crystal	space group	theory	remark	relative energy E_rel (reference: P63mc structure) [meV/atom]
3C-carborundum	F4̄3m, #216	TPSS	doubtful: it includes the strain energy of another functional's geometry	0.53
trigonal InGeP	P3m1, #156	RPA@r2SCAN	-	-11.80
hexagonal HfCuSn	P6̄2m, #189	LDA	doubtful: it includes the strain energy of another functional's geometry	66.24
trigonal ScAgNiGa	P3̄m1, #164	HSE06	doubtful: it includes the strain energy of another functional's geometry	4.03